Computed values

According to DFT-r2SCAN, Cu3Sn2 (P-6m2) has a density of 8.27 g/cm³, a cohesive energy of 3.51 eV/atom and a states at Fermi level of 0.334 per eV per atom. According to r²SCAN+U, CoFe3V2O10 (P1) has a density of 4.49 g/cm³ and an energy above competing phases of 74 meV/atom. According to DFT-r2SCAN, SrZnS2 (C2/c) has a density of 3.80 g/cm³, an energy above competing phases of 82 meV/atom and a cohesive energy of 3.93 eV/atom. At the r²SCAN+U level, CuFeIn2O5 (P-6m2) shows a density of 6.24 g/cm³. At the DFT-r2SCAN level, Sc4V4SnGe3 (Amm2) shows a density of 5.61 g/cm³, a cohesive energy of 4.69 eV/atom and a states at Fermi level of 0.764 per eV per atom. According to r²SCAN+rVV10, Ni3AgAs3 (Imma) has a density of 8.26 g/cm³, a cohesive energy of 4.10 eV/atom and a states at Fermi level of 0.418 per eV per atom. At the DFT-r2SCAN level, AgNiO3 (R-3) shows a density of 6.66 g/cm³, an energy above competing phases of 122 meV/atom, a cohesive energy of 3.74 eV/atom and a states at Fermi level of 0.45 per eV per atom. At the r²SCAN+rVV10 level, K2CdO(O2) (Cc) shows a density of 3.77 g/cm³, an energy above competing phases of 106 meV/atom and a cohesive energy of 3.10 eV/atom. According to r²SCAN+rVV10, Ni4Bi2S (P1) has a density of 9.30 g/cm³, an energy above competing phases of 83 meV/atom, a cohesive energy of 4.07 eV/atom and a states at Fermi level of 0.71 per eV per atom. According to r²SCAN+rVV10, Cs3Sb2Br9 (P-3m1) has a density of 4.41 g/cm³, an energy above competing phases of -34 meV/atom and a cohesive energy of 2.87 eV/atom. At the r²SCAN+rVV10 level, V2Au3P3 (R-3m) shows a density of 10.51 g/cm³, an energy above competing phases of 102 meV/atom, a cohesive energy of 4.39 eV/atom and a states at Fermi level of 0.46 per eV per atom. At the r²SCAN+rVV10 level, TaO2(NO3) (Cmce) shows a density of 5.18 g/cm³, an energy above competing phases of 26 meV/atom and a cohesive energy of 5.56 eV/atom. At the r²SCAN+rVV10 level, AgTaSb2Te6 (P21/m) shows a density of 7.25 g/cm³, an energy above competing phases of 111 meV/atom, a cohesive energy of 3.31 eV/atom and a states at Fermi level of 0.34 per eV per atom. At the DFT-r2SCAN level, Mg2Co (Fm-3m) shows a density of 2.82 g/cm³, an energy above competing phases of 453 meV/atom, a cohesive energy of 2.26 eV/atom and a states at Fermi level of 0.51 per eV per atom. According to DFT-r2SCAN, PtGaAlO5 (P-1) has a density of 7.74 g/cm³, an energy above competing phases of 24 meV/atom and a cohesive energy of 5.19 eV/atom. At the r²SCAN+rVV10 level, ZnMnCrTe3 (P3m1) shows a density of 6.11 g/cm³, an energy above competing phases of 35 meV/atom, a cohesive energy of 3.20 eV/atom and a states at Fermi level of 0.18 per eV per atom.